Simulation summary

formula  space group  case  theory  conduction-band effective mass [m_0]  experiment
CSe₂  P4₂/mnm  at 2 GPa  rVV10  0.63  -
corundum-type In2O3  R-3c  +4.5% shear strain between [1-100] and [11-20]  HLE16  0.23  unstrained In2O3 (Ia-3): electron mass 0.3 m_e (density-of-states)